Formula & Symmetry & Case & Theory & Remark & Result \\
\hline
scheelite-type CaMoO4 & I41/a & +6.75% shear strain between [110] and [001] & PBEsol & - & ΔE vs. the undeformed cell 5.980 meV/atom; shearing stress (τ) 2.188 GPa \\
Chevrel-phase Mo3S4 & - & uniaxial strain ε = -0.75% along [1-100] & non-SCC DFTB+LJ (tight binding) & - & ΔE vs. the undeformed cell 0.379 meV/atom; σ_uniaxial (tensile > 0) -0.735 GPa \\
tetragonal Sn4ZnPt3La2 & P-4m2 & biaxially strained by +3% in the (001) plane, cell otherwise fixed & PBEsol & doubtful & ΔE vs. the undeformed cell 25.31 meV/atom \\
trigonal TaHfScO6 & P-31c & biaxially strained by -2.25% in the (0001) plane, cell otherwise fixed & r2SCAN & - & ΔE vs. the undeformed cell 22.33 meV/atom; average in-plane stress (tensile positive) -13.31 GPa \\
orthorhombic Al2In2PAs3 & Cmm2 & biaxial ε_∥ = +3%, (001) plane & mBEEF & - & ΔE vs. the undeformed cell 15.59 meV/atom; average in-plane stress (tensile positive) 3.075 GPa \\
triclinic C6H18N8O6S2 & P-1 & biaxial ε_∥ = -2.4%, (001) plane & r²SCAN+D3(BJ) & - & ΔE vs. the undeformed cell 1.225 meV/atom; average in-plane stress (tensile positive) -0.985 GPa \\
tetragonal NiCaN & P4/mmm & uniaxial strain ε = -0.8% along [001] & MACE-MPA-0 (machine-learned potential) & - & ΔE vs. the undeformed cell 1.423 meV/atom; σ_uniaxial (tensile > 0) -3.863 GPa \\
tetragonal Zn2CuCaSe4 & I-42m & +2.4% axial strain along [110] at fixed cross-section & r2SCAN & - & ΔE vs. the undeformed cell 2.934 meV/atom; σ_uniaxial (tensile > 0) 1.518 GPa \\
rhombohedral ZnCdSSe & R3m & +1.12% shear deformation between [1-100] and [0001] & Stillinger-Weber (force field) & - & ΔE vs. the undeformed cell 0.297 meV/atom; shearing stress (τ) 0.363 GPa \\
tetragonal Ru2MoNb3 & P4/mmm & uniaxial strain ε = +1.5% along [001] & PET-OMAD-S (machine-learned potential) & - & ΔE vs. the undeformed cell 2.633 meV/atom; σ_uniaxial (tensile > 0) 3.536 GPa \\
NbSe2Cl2 & - & sheet, +2% uniaxial strain in its plane, at right angles to a shortest lattice vector & PBEsol & - & ΔE vs. the undeformed cell 2.170 meV/atom; uniaxial membrane stress (negative in compression) 0.996 N/m \\
orthorhombic MoNb2O8 & Cmm2 & biaxial ε_∥ = +3%, (001) plane & HSE06 & doubtful: two programs disagree under PBEsol & ΔE vs. the undeformed cell 37.10 meV/atom \\
rhombohedral MoRaF6 & R-3m & biaxial ε_∥ = +2%, (11-20) plane & r2SCAN & doubtful: the cells may be in different spin or electronic states, so their differences needn't come from the stated change & ΔE vs. the undeformed cell -15.52 meV/atom \\
rhombohedral Sn2Ge2Si3 & R3m & biaxial ε_∥ = -1.6%, (0001) plane & PBEsol & - & ΔE vs. the undeformed cell 6.305 meV/atom; average in-plane stress (tensile positive) -2.540 GPa \\
Li6TaBiO8 & Fmm2 & -2% uniaxial strain along [010] & PBEsol & - & ΔE vs. the undeformed cell 1.744 meV/atom; σ_uniaxial (tensile > 0) -2.905 GPa \\
anticotunnite Li2O & - & biaxially strained by +3% in the (100) plane, cell otherwise fixed & rigid-ion Morse (force field) & - & ΔE vs. the undeformed cell 8.869 meV/atom; average in-plane stress (tensile positive) 5.424 GPa \\
rhombohedral Al3In5P4Sb4 & R3m & biaxial ε_∥ = +1.6%, (0001) plane & PBEsol & - & ΔE vs. the undeformed cell 4.980 meV/atom; average in-plane stress (tensile positive) 1.756 GPa \\
orthorhombic CuAgIr4 & Amm2 & uniaxial strain ε = +2.4% along [010] & MACE-MPA-0 (machine-learned potential) & - & ΔE vs. the undeformed cell 4.098 meV/atom; σ_uniaxial (tensile > 0) 3.505 GPa \\
tetragonal CuSbAs2 & I-42d & biaxial ε_∥ = -3%, (001) plane & SevenNet-0 (machine-learned potential) & doubtful: it relaxed to a cell whose proportions differ from the given one's by over 8% & ΔE vs. the undeformed cell 3.646 meV/atom; average in-plane stress (tensile positive) -0.808 GPa \\
tetragonal Fe2Mn4GeSi & P-4m2 & biaxial ε_∥ = -2.4%, (001) plane & MACE-MPA-0 (machine-learned potential) & - & ΔE vs. the undeformed cell 6.822 meV/atom; average in-plane stress (tensile positive) -3.694 GPa \\
trigonal Ga7InSe5S3 & P3m1 & biaxially strained by -4.5% in the (0001) plane, cell otherwise fixed & PET-MAD-S 1.6+D3(BJ) (machine-learned potential) & - & ΔE vs. the undeformed cell 44.68 meV/atom; average in-plane stress (tensile positive) -7.441 GPa \\
orthorhombic CuCaO2 & Cmmm & biaxial ε_∥ = +1.5%, (010) plane & HSE06 & - & ΔE vs. the undeformed cell 4.612 meV/atom; average in-plane stress (tensile positive) 4.125 GPa \\
cubic Ca3GeO5 & P-43m & biaxial ε_∥ = -1%, (001) plane & r2SCAN & - & ΔE vs. the undeformed cell 1.008 meV/atom; average in-plane stress (tensile positive) -0.981 GPa \\
triclinic C6H14P4O4Te2 & P-1 & biaxially strained by +2.4% in the (001) plane, cell otherwise fixed & rVV10 & - & ΔE vs. the undeformed cell 1.229 meV/atom; average in-plane stress (tensile positive) 0.489 GPa \\
metacinnabar (HgS) & - & uniaxial strain ε = -1.2% along [111] & Stillinger-Weber (force field) & - & ΔE vs. the undeformed cell 0.871 meV/atom; σ_uniaxial (tensile > 0) -0.918 GPa \\
RuO2 & P42/mnm & -3% biaxial strain in the (001) plane, other dimensions held & GFN1-xTB (tight binding) & - & ΔE vs. the undeformed cell 22.60 meV/atom; average in-plane stress (tensile positive) -13.10 GPa \\
rhombohedral In4GaP4Bi & R3m & biaxial ε_∥ = -1%, (0001) plane & PET-MAD-S 1.6 (machine-learned potential) & - & ΔE vs. the undeformed cell 1.931 meV/atom; average in-plane stress (tensile positive) -1.145 GPa \\
tetragonal Nb5Se4 & I4/m & uniaxial strain ε = +0.75% along [100] & PET-OMAD-S (machine-learned potential) & - & ΔE vs. the undeformed cell 0.329 meV/atom; σ_uniaxial (tensile > 0) 0.771 GPa \\
C12H8AuN5O3 & C2 & +1.5% biaxial strain in the (001) plane & r²SCAN+D3(BJ) & - & ΔE vs. the undeformed cell 0.503 meV/atom; average in-plane stress (tensile positive) 0.498 GPa \\
rhombohedral VCr2CdO6 & R3 & uniaxial strain ε = +1% along [11-20] & r2SCAN & doubtful: the cells may differ in a second way, such as a distortion that only some of them made, so their differences needn't come from the stated change & ΔE vs. the undeformed cell -9.376 meV/atom \\
trigonal Zr27O49 & P3m1 & biaxially strained by +1.6% in the (11-20) plane, cell otherwise fixed & PBEsol & - & ΔE vs. the undeformed cell 9.116 meV/atom; average in-plane stress (tensile positive) 7.629 GPa \\
GaAl2P3 & Cc & +2% uniaxial strain along [100], other dimensions held & SevenNet-0 (machine-learned potential) & - & ΔE vs. the undeformed cell 3.284 meV/atom; σ_uniaxial (tensile > 0) 2.537 GPa \\